Computed values

With r2SCAN, we obtain for an Y substitutional on Zr in Al$_{3}$PdZr$_{2}$ in R$\bar{3}$m (1 out of 8) an a of 5.369 Å, a c of 12.69 Å, an average distance from the dopant site to its 16 nearest neighbors of 3.176 Å and an atomic volume change ΔΩ/Ω$_{0}$ of 1.487 %.

With r2SCAN, we obtain for In3GaAlSb5 in Imm2 an a of 4.520 Å, a lattice parameter b of 4.521 Å and a c of 31.98 Å.

With r2SCAN, we obtain for a Bi substitutional on Sn in Ti$_{3}$SnO$_{7}$ in P2$_{1}$/m (1 out of 4) an a of 6.550 Å, a lattice parameter b of 3.792 Å, a c of 10.71 Å, an average distance from the dopant site to its 5 nearest neighbors of 2.333 Å and an atomic volume change ΔΩ/Ω$_{0}$ of -0.106 %.

Calculations on Pb substituting for Sb (3-fold site) in YSb4Te7 in P-3m1 (1 in 12) with r2SCAN+D3(BJ) yield an a of 4.336 Å, a c of 24.36 Å, an average distance from the dopant site to its 3 nearest neighbors of 3.162 Å and an atomic volume change ΔΩ/Ω$_{0}$ of 0.989 %.